Calculated properties

[PET-OMat-S (machine-learned potential)] GeSi11 (R3), Al incorporated on the Ge sublattice, substitution level 1/4: ΔE_sub = 0.53 eV
[MS2] rutile lead(IV) oxide, Al incorporated on the Pb sublattice, substitution level 1/8 (remark: doubtful: it includes the strain energy of another functional's geometry): ΔE_sub = -3.18 eV
[MACE-MPA-0 (machine-learned potential)] Li2CuRhO4 (P2/m), Au substituting for Cu, 1 in 4: ΔE_sub = 1.58 eV
[r2SCAN+SOC] Sr2Pt3Al4Ge (P-4m2), Ga substituting for Ge, 1 in 4 (remark: doubtful: it includes the strain energy of another functional's geometry): ΔE_sub = -0.11 eV
[OFR2] FeSi (Pm-3m), Zn substituting for Si, 1 in 16 (remark: doubtful: it includes the strain energy of another functional's geometry): ΔE_sub = 0.59 eV
[r2SCAN+SOC] ordered Zr0.75Ti0.25S2, As incorporated on the S sublattice (next to 1 Ti and 2 Zr) in a sheet, substitution level 1/24 (remark: doubtful: it includes the strain energy of another functional's geometry): ΔE_sub = 2.86 eV
[DFT-r2SCAN] orthorhombic perovskite yttrium scandate, Hf incorporated on the Y sublattice, substitution level 1/8: ΔE_sub = 2.94 eV
[DFT-r2SCAN] monoclinic tungsten diphosphide, Sb incorporated on the W sublattice, substitution level 1/12: ΔE_sub = 4.66 eV
[DFT-PBEsol] Ni6SbTe2 (I4mm), Se incorporated on the Te sublattice (8-fold site), substitution level 1/8: ΔE_sub = 0.02 eV
[MS0] reidite (zirconium orthosilicate) (I41/a), B incorporated on the Si sublattice, substitution level 1/10 (remark: doubtful: it includes the strain energy of another functional's geometry): ΔE_sub = 4.24 eV
[DFT-r2SCAN] anti-bixbyite magnesium nitride, Be incorporated on the Mg sublattice, substitution level 1/24: ΔE_sub = 0.60 eV
[DFT (LDA)] CaYIr4 (F-43m), Lu incorporated on the Y sublattice, substitution level 1/4: ΔE_sub = 0.11 eV
[DFT-r2SCAN] In2GaP2Sb (Imm2), Pb incorporated on the Ga sublattice, substitution level 1/5: ΔE_sub = 1.85 eV
[r2SCAN+D3(BJ)-ATM] Ga2Al3N4P (I-4m2), As substituting for N (next to 4 Al), 1 in 20: ΔE_sub = 4.12 eV
[SevenNet-l3i5 (machine-learned potential)] MgHg2S3 (Imm2), In incorporated on the Hg sublattice, substitution level 1/10: ΔE_sub = -0.78 eV
[DFT-HSE06] SrHfO3 (strontium hafnate) (Cmcm), Mg incorporated on the Sr sublattice (4-fold site), substitution level 1/8: ΔE_sub = 2.05 eV
[AM05] Ba4GeP (P4/mmm), Cl incorporated on the P sublattice, substitution level 1/4 (remark: doubtful: it includes the strain energy of another functional's geometry): ΔE_sub = -0.57 eV
[PET-MAD-S 1.6 (machine-learned potential)] GeSi2 (Fmmm), As incorporated on the Ge sublattice (next to 2 Ge and 2 Si), substitution level 1/12: ΔE_sub = 0.09 eV
[DFT-HSE06] HfSiO4 (I41/amd), Re substituting for Hf, 1 in 8 (remark: doubtful: it includes the strain energy of another functional's geometry): ΔE_sub = 9.87 eV
[DFT-HSE06] HfSi2C3 (P3m1), In substituting for Si (site 3 of 4), 1 in 16 (remark: doubtful: it includes the strain energy of another functional's geometry): ΔE_sub = 3.80 eV
[DFT-PBEsol] Ca2RhAgN (P4/mmm), Zr incorporated on the Ca sublattice, substitution level 1/12: ΔE_sub = -0.09 eV
[DFT-PBEsol] Zn2HfO4 (Imma), Cd substituting for Zn (4-fold site), 1 in 8: ΔE_sub = 0.78 eV
[DFT (LDA)] Sc2Pd5Al (Pbam), Co incorporated on the Pd sublattice (next to 2 Al, 7 Pd and 4 Sc), substitution level 1/20 (remark: doubtful: it includes the strain energy of another functional's geometry): ΔE_sub = 0.91 eV
[vdW-DF-cx] ScIn (P4/mmm), Hf incorporated on the Sc sublattice, substitution level 1/16 (remark: doubtful: it includes the strain energy of another functional's geometry): ΔE_sub = 0.75 eV
[DFT-r2SCAN] SnSi5C6 (P-4m2), Sb incorporated on the Sn sublattice, substitution level 1/4: ΔE_sub = 1.64 eV
[DFT-PBEsol] AgCuF6 (R-3), Zn incorporated on the Cu sublattice, substitution level 1/4 (remark: doubtful: two programs disagree under PBEsol): ΔE_sub = -1.58 eV
[DFT-HSE06] Zr6RhSb2 (P31m), Pb substituting for Sb, 1 in 6 (remark: doubtful: it includes the strain energy of another functional's geometry): ΔE_sub = 1.50 eV
[r2SCAN+rVV10] antiperovskite Co3CuN, B incorporated on the N sublattice, substitution level 1/8: ΔE_sub = 1.20 eV
[PET-OMat-S (machine-learned potential)] AgAlTe2 (silver aluminium telluride) (I-42d), Zn incorporated on the Ag sublattice, substitution level 1/8: ΔE_sub = 0.21 eV
[optB86b-vdW] C15 TiCo2 (Fd-3m), Ta incorporated on the Co sublattice, substitution level 1/16 (remark: doubtful: it includes the strain energy of another functional's geometry): ΔE_sub = 0.74 eV
[DFT-r2SCAN] TiPdNi4 (F-43m), Fe incorporated on the Pd sublattice, substitution level 1/4: ΔE_sub = 0.39 eV
[DFT-HSE06] Hf2Ru6B (Fm-3m), Cl incorporated on the B sublattice, substitution level 1/4 (remark: doubtful): ΔE_sub = 1.93 eV